First-principles data

We ran r2SCAN on SrCu₂Zn₉ [I4₁/amd, no. 141] and found that its absorption of a small sphere in water (400 to 700 nm) is 12 μm²/μm³ and its absorption of a small sphere in water (700 to 1350 nm) is 3.6 μm²/μm³. When RbLiZrBr6 [P-31c] is calculated with r2SCAN+rVV10, the distance to the next valence band is 0.00 eV.